Computed values

Within r²SCAN+rVV10, the reaction N-H* + AlHMe2 → N-AlMe2* + H2 (first ligand exchange) on β-phase Si3N4(0001) at coverages of 6.0 NH2 nm⁻² and 6.0 NH nm⁻² (1.50 nm² cell) is found to have a highest occupied level of the slab (before the step, relative to vacuum) of -4.24 eV, a lowest unoccupied level of the slab (before the step, relative to vacuum) of -0.54 eV and a change in the cell's outward dipole (at the transition state, from the surface before the step) of -0.54 e Å.
Within r²SCAN+rVV10, the etch step (*Si)GeF3 + HF(g) → *SiH + GeF4(g) (HF breaking the last Ge-Si back bond; once the site has reacted with 2 F2) on Si0.5Ge0.5(100)-(2×1), with one F on each dimer atom (at the Ge that starts bonded to F at 1.70, F at 1.76, F at 1.76, F at 2.27 and Si at 2.37 Å, whose 2.37 Å bond breaks, 1.22 nm² cell) (remark: its k-points omit Γ, so the gap may be too wide; may include the relief of strain in an etched pit; one random arrangement of the alloy; other bonds change too) is found to have a highest occupied level of the slab (after the step, with any gaseous product gone, relative to vacuum) of -7.01 eV and a lowest unoccupied level of the slab (after the step, with any gaseous product gone, relative to vacuum) of -5.35 eV.